Mg-Hg-Pb compound Mg2HgPb (space group Fm-3m, #225) by BLYP => bulk modulus 32 GPa